Ge, interstitial silicon atom, defect conc. 1E20/cm³, charge 0 / HSE06 (partly with r²SCAN force constants) + T-matrix and Boltzmann transport (remark: the same calculation in r2SCAN missed its lab check; from a small supercell, whose images affect the defect strongly) / mean defect-induced phonon scattering rate at 0.5 THz: 0.064 ns⁻¹ / mean defect-induced phonon scattering rate at 1 THz: 1.3 ns⁻¹ / mean defect-induced phonon scattering rate at 1.5 THz: 16 ns⁻¹ / mean defect-induced phonon scattering rate at 2 THz: 98 ns⁻¹ / mean defect-induced phonon scattering rate at 3 THz: 81 ns⁻¹ / mean defect-induced phonon scattering rate at 4 THz: 64 ns⁻¹
3C-SiC (space group F-43m), Mn on Si's site, charge +1, 2 unpaired electrons, no free-carrier scattering, 1e20 defects/cm³ / r²SCAN + T-matrix and Boltzmann transport (remark: this method missed its lab check on dopants that give free carriers; the defect's scattering is probably a little low; leaves out scattering by the defect's spin or reorientation) / mean defect-induced phonon scattering rate at 2 THz: 0.13 ns⁻¹ / mean defect-induced phonon scattering rate at 3 THz: 0.78 ns⁻¹ / mean defect-induced phonon scattering rate at 4 THz: 3.3 ns⁻¹ / mean defect-induced phonon scattering rate at 6 THz: 78 ns⁻¹ / mean defect-induced phonon scattering rate at 8 THz: 130 ns⁻¹ / mean defect-induced phonon scattering rate at 12 THz: 68 ns⁻¹
wurtzite AlN (space group P63mc), P on Al's site, neutral, 1e20 defects/cm³ / PBEsol (partly with r²SCAN force constants) + T-matrix and Boltzmann transport (remark: the same calculation in r2SCAN missed its lab check) / mean defect-induced phonon scattering rate at 2 THz: 4.3 ns⁻¹ / mean defect-induced phonon scattering rate at 3 THz: 55 ns⁻¹ / mean defect-induced phonon scattering rate at 4 THz: 320 ns⁻¹ / mean defect-induced phonon scattering rate at 6 THz: 89 ns⁻¹ / mean defect-induced phonon scattering rate at 8 THz: 120 ns⁻¹ / mean defect-induced phonon scattering rate at 12 THz: 120 ns⁻¹
GaN, tungsten atom occupying a gallium lattice site, defects of charge +3 at 1 × 10²⁰ cm⁻³, no scattering by free electrons or holes / HSE06 (partly with r²SCAN force constants) + T-matrix and Boltzmann transport (remark: the same calculation in r2SCAN missed its lab check on dopants that give free carriers; the defect's scattering is probably a little low; from a small supercell, whose images affect the defect strongly) / mean defect-induced phonon scattering rate at 1 THz: 0.19 ns⁻¹ / mean defect-induced phonon scattering rate at 1.5 THz: 1.1 ns⁻¹ / mean defect-induced phonon scattering rate at 2 THz: 4.1 ns⁻¹ / mean defect-induced phonon scattering rate at 3 THz: 39 ns⁻¹ / mean defect-induced phonon scattering rate at 4 THz: 110 ns⁻¹ / mean defect-induced phonon scattering rate at 6 THz: 110 ns⁻¹
zinc-blende GaP (space group F-43m), Y on Ga's site, neutral, 1e20 defects/cm³ / PBEsol (partly with r²SCAN force constants) + T-matrix and Boltzmann transport (remark: the same calculation in r2SCAN missed its lab check; from a small supercell, whose images affect the defect strongly) / mean defect-induced phonon scattering rate at 0.5 THz: 0.085 ns⁻¹ / mean defect-induced phonon scattering rate at 1 THz: 2.1 ns⁻¹ / mean defect-induced phonon scattering rate at 1.5 THz: 83 ns⁻¹ / mean defect-induced phonon scattering rate at 2 THz: 92 ns⁻¹ / mean defect-induced phonon scattering rate at 3 THz: 63 ns⁻¹
ZnO, interstitial copper atom, defects of charge +1 at 1 × 10²⁰ cm⁻³, no scattering by free electrons or holes / r²SCAN + T-matrix and Boltzmann transport (remark: this method missed its lab check on dopants that give free carriers; the defect's scattering is probably a little low) / mean defect-induced phonon scattering rate at 1.5 THz: 45 ns⁻¹ / mean defect-induced phonon scattering rate at 2 THz: 66 ns⁻¹ / mean defect-induced phonon scattering rate at 3 THz: 70 ns⁻¹ / mean defect-induced phonon scattering rate at 4 THz: 65 ns⁻¹
Si, substitutional zinc atom, neutral charge state, spin moment 2 μB, defect density 1×10²⁰ cm⁻³ / PBEsol (partly with r²SCAN force constants) + T-matrix and Boltzmann transport (remark: the same calculation in r2SCAN missed its lab check; leaves out scattering by the defect's spin or reorientation; rough, as its electronic state depends on the k-points) / mean defect-induced phonon scattering rate at 1 THz: 0.47 ns⁻¹ / mean defect-induced phonon scattering rate at 1.5 THz: 3.0 ns⁻¹ / mean defect-induced phonon scattering rate at 2 THz: 16 ns⁻¹ / mean defect-induced phonon scattering rate at 3 THz: 190 ns⁻¹ / mean defect-induced phonon scattering rate at 4 THz: 110 ns⁻¹ / mean defect-induced phonon scattering rate at 6 THz: 100 ns⁻¹
diamond (C), interstitial magnesium atom, defect conc. 1E20/cm³, charge 0 / r²SCAN + T-matrix and Boltzmann transport (remark: this method missed its lab check) / mean defect-induced phonon scattering rate at 4 THz: 2.2 ns⁻¹ / mean defect-induced phonon scattering rate at 6 THz: 23 ns⁻¹ / mean defect-induced phonon scattering rate at 8 THz: 300 ns⁻¹ / mean defect-induced phonon scattering rate at 12 THz: 280 ns⁻¹ / mean defect-induced phonon scattering rate at 16 THz: 240 ns⁻¹ / mean defect-induced phonon scattering rate at 24 THz: 200 ns⁻¹
zinc-blende BP (space group F-43m), S on P's site, charge +1, no free-carrier scattering, 1e20 defects/cm³ / r²SCAN + T-matrix and Boltzmann transport (remark: this method missed its lab check on dopants that give free carriers) / mean defect-induced phonon scattering rate at 1.5 THz: 0.0021 ns⁻¹ / mean defect-induced phonon scattering rate at 2 THz: 0.0066 ns⁻¹ / mean defect-induced phonon scattering rate at 3 THz: 0.034 ns⁻¹ / mean defect-induced phonon scattering rate at 4 THz: 0.11 ns⁻¹ / mean defect-induced phonon scattering rate at 6 THz: 0.65 ns⁻¹ / mean defect-induced phonon scattering rate at 8 THz: 3.3 ns⁻¹
monoclinic ZrO₂, boron atom occupying a zirconium lattice site, charge state -1, off-site B (interstitial–vacancy-like), free-carrier scattering neglected, defect concentration 1×10²⁰ cm⁻³ / PBEsol (partly with r²SCAN force constants) + T-matrix and Boltzmann transport (remark: the same calculation in r2SCAN missed its lab check on dopants that give free carriers; the defect's scattering is probably a little low; the host's anharmonic force constants fit less well than usual) / mean defect-induced phonon scattering rate at 1.5 THz: 8.2 ns⁻¹ / mean defect-induced phonon scattering rate at 2 THz: 28 ns⁻¹ / mean defect-induced phonon scattering rate at 3 THz: 110 ns⁻¹ / mean defect-induced phonon scattering rate at 4 THz: 140 ns⁻¹ / mean defect-induced phonon scattering rate at 6 THz: 170 ns⁻¹ / mean defect-induced phonon scattering rate at 8 THz: 190 ns⁻¹
zincblende Ge₀.₅Si₀.₅ (space group #216), selenium atom occupying a germanium lattice site, ordered host, 1×10²⁰ defects per cm³ in charge state +2, excluding free-carrier scattering / PBEsol (partly with r²SCAN force constants) + T-matrix and Boltzmann transport (remark: the same calculation in r2SCAN missed its lab check on dopants that give free carriers; from a small supercell, whose images affect the defect strongly; the real, disordered material conducts heat much less well) / mean defect-induced phonon scattering rate at 0.5 THz: 0.0052 ns⁻¹ / mean defect-induced phonon scattering rate at 1 THz: 0.086 ns⁻¹ / mean defect-induced phonon scattering rate at 1.5 THz: 0.48 ns⁻¹ / mean defect-induced phonon scattering rate at 2 THz: 2.1 ns⁻¹ / mean defect-induced phonon scattering rate at 3 THz: 27 ns⁻¹ / mean defect-induced phonon scattering rate at 4 THz: 10 ns⁻¹
zinc-blende GaSb (space group F-43m), Zn on Ga's site, charge -1, no free-carrier scattering, 1e20 defects/cm³ / HSE06 (partly with r²SCAN force constants) + T-matrix and Boltzmann transport (remark: the same calculation in r2SCAN missed its lab check on dopants that give free carriers; the defect's scattering is probably a little low) / mean defect-induced phonon scattering rate at 0.5 THz: 0.0095 ns⁻¹ / mean defect-induced phonon scattering rate at 1 THz: 0.21 ns⁻¹ / mean defect-induced phonon scattering rate at 1.5 THz: 3.9 ns⁻¹ / mean defect-induced phonon scattering rate at 2 THz: 11 ns⁻¹ / mean defect-induced phonon scattering rate at 3 THz: 1.6 ns⁻¹
β-Ga2O3 (space group C2/m), vacancy on O's site, fourfold O site, charge +2, no free-carrier scattering, 1e20 defects/cm³ / PBEsol (partly with r²SCAN force constants) + T-matrix and Boltzmann transport (remark: the same calculation in r2SCAN missed its lab check on dopants that give free carriers; the defect's scattering is probably a little low; the longest shear waves are probably too slow; a lower structure may have been missed; this charge state may not be the stable one) / mean defect-induced phonon scattering rate at 1 THz: 0.73 ns⁻¹
GaAs, scandium atom occupying a gallium lattice site, defect conc. 1E20/cm³, charge 0 / r²SCAN + T-matrix and Boltzmann transport (remark: this method missed its lab check) / mean defect-induced phonon scattering rate at 0.5 THz: 0.076 ns⁻¹ / mean defect-induced phonon scattering rate at 1 THz: 1.6 ns⁻¹ / mean defect-induced phonon scattering rate at 1.5 THz: 17 ns⁻¹ / mean defect-induced phonon scattering rate at 2 THz: 83 ns⁻¹ / mean defect-induced phonon scattering rate at 3 THz: 34 ns⁻¹ / mean defect-induced phonon scattering rate at 4 THz: 3.2 ns⁻¹
AlSb, gallium atom occupying an aluminum lattice site, defect conc. 1E20/cm³, charge 0 / HSE06 (partly with r²SCAN force constants) + T-matrix and Boltzmann transport (remark: the same calculation in r2SCAN missed its lab check) / mean defect-induced phonon scattering rate at 0.5 THz: 0.0083 ns⁻¹ / mean defect-induced phonon scattering rate at 1 THz: 0.20 ns⁻¹ / mean defect-induced phonon scattering rate at 1.5 THz: 3.3 ns⁻¹ / mean defect-induced phonon scattering rate at 2 THz: 16 ns⁻¹ / mean defect-induced phonon scattering rate at 3 THz: 8.8 ns⁻¹
zinc-blende InP (space group F-43m), Mo on In's site, charge +1, 2 unpaired electrons, no free-carrier scattering, 1e20 defects/cm³ / r²SCAN + T-matrix and Boltzmann transport (remark: this method missed its lab check on dopants that give free carriers; the defect's scattering is probably a little low; leaves out scattering by the defect's spin or reorientation) / mean defect-induced phonon scattering rate at 0.5 THz: 0.011 ns⁻¹ / mean defect-induced phonon scattering rate at 1 THz: 0.42 ns⁻¹ / mean defect-induced phonon scattering rate at 1.5 THz: 5.9 ns⁻¹ / mean defect-induced phonon scattering rate at 2 THz: 28 ns⁻¹ / mean defect-induced phonon scattering rate at 3 THz: 53 ns⁻¹
bixbyite In2O3 (space group Ia-3), Mg on In's site, C2-symmetric In site, charge +1, no free-carrier scattering, 1e20 defects/cm³ / PBEsol (partly with r²SCAN force constants) + T-matrix and Boltzmann transport (remark: the same calculation in r2SCAN missed its lab check on dopants that give free carriers; the defect's scattering is probably a little low) / mean defect-induced phonon scattering rate at 0.5 THz: 0.067 ns⁻¹ / mean defect-induced phonon scattering rate at 1 THz: 1.0 ns⁻¹ / mean defect-induced phonon scattering rate at 1.5 THz: 5.5 ns⁻¹ / mean defect-induced phonon scattering rate at 2 THz: 21 ns⁻¹ / mean defect-induced phonon scattering rate at 3 THz: 67 ns⁻¹ / mean defect-induced phonon scattering rate at 4 THz: 80 ns⁻¹
α-Al2O3 (space group R-3c), Nb on Al's site, charge +2, no free-carrier scattering, 1e20 defects/cm³ / r²SCAN + T-matrix and Boltzmann transport (remark: this method missed its lab check on dopants that give free carriers; the defect's scattering is probably a little low) / mean defect-induced phonon scattering rate at 2 THz: 1.3 ns⁻¹ / mean defect-induced phonon scattering rate at 3 THz: 13 ns⁻¹ / mean defect-induced phonon scattering rate at 4 THz: 220 ns⁻¹ / mean defect-induced phonon scattering rate at 6 THz: 130 ns⁻¹ / mean defect-induced phonon scattering rate at 8 THz: 140 ns⁻¹ / mean defect-induced phonon scattering rate at 12 THz: 180 ns⁻¹
MgO, interstitial nitrogen atom, defects of charge -1 at 1 × 10²⁰ cm⁻³, no scattering by free electrons or holes / HSE06 (partly with r²SCAN force constants) + T-matrix and Boltzmann transport (remark: the same calculation in r2SCAN missed its lab check on dopants that give free carriers; the defect's scattering is probably a little low) / mean defect-induced phonon scattering rate at 2 THz: 7.0 ns⁻¹ / mean defect-induced phonon scattering rate at 3 THz: 42 ns⁻¹ / mean defect-induced phonon scattering rate at 4 THz: 100 ns⁻¹ / mean defect-induced phonon scattering rate at 6 THz: 190 ns⁻¹ / mean defect-induced phonon scattering rate at 8 THz: 190 ns⁻¹ / mean defect-induced phonon scattering rate at 12 THz: 220 ns⁻¹
BN (space group F-43m), interstitial P, charge +3, no free-carrier scattering, 1e20 defects/cm³ / PBEsol (partly with r²SCAN force constants) + T-matrix and Boltzmann transport (remark: the same calculation in r2SCAN missed its lab check on dopants that give free carriers; the defect's scattering is probably a little low; from a small supercell, whose images affect the defect strongly) / mean defect-induced phonon scattering rate at 3 THz: 0.90 ns⁻¹ / mean defect-induced phonon scattering rate at 4 THz: 3.2 ns⁻¹ / mean defect-induced phonon scattering rate at 6 THz: 22 ns⁻¹ / mean defect-induced phonon scattering rate at 8 THz: 120 ns⁻¹ / mean defect-induced phonon scattering rate at 12 THz: 320 ns⁻¹ / mean defect-induced phonon scattering rate at 16 THz: 210 ns⁻¹
zincblende AlP, oxygen atom occupying a phosphorus lattice site, 1E20 defects/cm3 of charge +1, O relaxes away from the ideal site, phonon scattering by carriers not included / PBEsol (partly with r²SCAN force constants) + T-matrix and Boltzmann transport (remark: the same calculation in r2SCAN missed its lab check on dopants that give free carriers; the defect's scattering is probably a little low) / mean defect-induced phonon scattering rate at 1 THz: 0.26 ns⁻¹ / mean defect-induced phonon scattering rate at 1.5 THz: 1.7 ns⁻¹ / mean defect-induced phonon scattering rate at 2 THz: 8.4 ns⁻¹ / mean defect-induced phonon scattering rate at 3 THz: 84 ns⁻¹ / mean defect-induced phonon scattering rate at 4 THz: 90 ns⁻¹ / mean defect-induced phonon scattering rate at 6 THz: 110 ns⁻¹
β-Si3N4 (space group P63/m), interstitial O, charge -2, no free-carrier scattering, 1e20 defects/cm³ / HSE06 (partly with r²SCAN force constants) + T-matrix and Boltzmann transport (remark: the same calculation in r2SCAN missed its lab check on dopants that give free carriers; the defect's scattering is probably a little low; this method makes the pure crystal's conductivity far too high) / mean defect-induced phonon scattering rate at 2 THz: 0.38 ns⁻¹ / mean defect-induced phonon scattering rate at 3 THz: 5.0 ns⁻¹ / mean defect-induced phonon scattering rate at 4 THz: 8.2 ns⁻¹ / mean defect-induced phonon scattering rate at 6 THz: 130 ns⁻¹ / mean defect-induced phonon scattering rate at 8 THz: 130 ns⁻¹ / mean defect-induced phonon scattering rate at 12 THz: 130 ns⁻¹
ZnInGaO4 (space group R3m), La on Ga's site, ordered model, neutral, 1e20 defects/cm³ / r²SCAN + T-matrix and Boltzmann transport (remark: this method missed its lab check; the real, disordered material conducts heat much less well) / mean defect-induced phonon scattering rate at 0.5 THz: 0.024 ns⁻¹ / mean defect-induced phonon scattering rate at 1 THz: 0.58 ns⁻¹ / mean defect-induced phonon scattering rate at 1.5 THz: 8.4 ns⁻¹ / mean defect-induced phonon scattering rate at 2 THz: 200 ns⁻¹ / mean defect-induced phonon scattering rate at 3 THz: 60 ns⁻¹ / mean defect-induced phonon scattering rate at 4 THz: 43 ns⁻¹